DFT results

Within r²SCAN, Zn substituting for In (6-fold site) in Ni3AgIn2 in P-6m2 (1 in 12) is found to have a lattice constant a of 5.110 Å, a cell length c of 4.355 Å, an avg. dopant–NN distance (6 neighbors) of 2.494 Å and a volume change per atom of -1.010 %.